formula; space group; theory; magnetization M [μB/atom]
CsAsO2; I-4; DFT-r2SCAN; 0.00